alpha-beryllium chloride, neutral beryllium vacancy (V_Be), supercell size: 30 atoms, chemical potential limit: Be-rich by MACE-MPA-0 (machine-learned potential) (remark: doubtful: it includes the strain energy of another functional's geometry) -> formation energy 6.2 eV
MgCd2ZnS2O2 [Amm2], neutral Zn interstitial, 32-atom cell, from the pure elements by PET-OMat-S (machine-learned potential) -> formation energy 1.8 eV
Al3GaMg2O8 [Cm, No. 8], neutral oxygen vacancy (V_O) (site 8 of 8), pure-element reservoirs, 28-atom supercell by MACE-MPA-0 (machine-learned potential) -> formation energy 5.8 eV
RbMg2AsSe [I-4m2], neutral As vacancy, under -1% of biaxial strain in the (001) plane (on the ordered crystal's own axes), 25-atom cell, from the pure elements by DFT-r2SCAN (remark: doubtful: it includes the strain energy of another functional's geometry) -> formation energy 3.3 eV
Al3InO6 [R-3, No. 148], neutral antisite indium on the aluminum sublattice (In_Al) (site 2 of 2), pure-element reservoirs, 30-atom supercell by DFT-PBE (remark: doubtful: it includes the strain energy of another functional's geometry) -> formation energy 5.4 eV
Ga4P3N [Amm2], neutral Ga-on-P antisite (site 1 of 2), 32-atom cell, from the pure elements by PET-OMat-S (machine-learned potential) -> formation energy 2.6 eV
Co4Al3Fe [Im-3m], neutral Co-on-Al antisite, 32-atom cell, from the pure elements by PET-OMat-S (machine-learned potential) -> formation energy 1.7 eV
SnGeSb4Te8 [P1, No. 1], neutral native antimony interstitial (Sb_i), pure-element reservoirs, 28-atom supercell by PET-OMat-S (machine-learned potential) (remark: doubtful) -> formation energy -0.3 eV
Mg2H2O3 [P-3m1, No. 164], neutral hydrogen vacancy (V_H), pure-element reservoirs, 28-atom supercell by SevenNet-l3i5+D3(BJ) (machine-learned potential) -> formation energy 2.8 eV
Ti2CN [Pmmn, No. 59], neutral hydrogen interstitial (H_i), pure-element reservoirs, 32-atom supercell by DFT (LDA) (remark: doubtful: it includes the strain energy of another functional's geometry) -> formation energy 1.0 eV
AlGa3N4 [P3m1, No. 156], neutral nitrogen vacancy (V_N) (site 4 of 4), pure-element reservoirs, 32-atom supercell by SevenNet-l3i5+D3(BJ) (machine-learned potential) -> formation energy 5.3 eV
theta-Ga2Cu, neutral antisite copper on the gallium sublattice (Cu_Ga), supercell size: 24 atoms, chemical potential limit: Cu-rich by DFT (LDA) -> formation energy 0.1 eV